Calculated properties

compound  system  functional  remark  +2/+1 transition energy above the valence-band top of single-layer WS2 [eV]
W-on-Hf substitution near the interface between an amorphous HfO2 overlayer and a WS2 monolayer  2.8 Å from interface 1 in a-HfO2, coordinated by 6 O  r2SCAN+rVV10  one site in one model; one charge is only metastable; not converged with the cell's size; the same calculation in HSE06 missed its lab check  1.84